Computed values

amorphous form of InGaZnO4, O atom (bonded to 1 In and 3 Zn; 3.82 Å from the defect) at an O vacancy (charge +2; the missing O was bonded to 1 In, 1 Ga and 2 Zn; nearest metals Zn at 1.9 Å, Ga at 2.4 Å, Zn at 2.5 Å, In at 2.6 Å and Ga at 3.4 Å)
functional: r²SCAN
remark: not checked against measurements; a learned potential made the glass; includes a lasting rearrangement of the glass; without the cell's charged background, about 0.2 eV higher per unit of positive charge; with the core hole its sign may differ
ΔE_B(O 1s, initial state) with respect to the pristine-film O average: -0.02 eV
initial-state chemical shift of the O 1s XPS binding energy from the same atom's defect-free value: 0.07 eV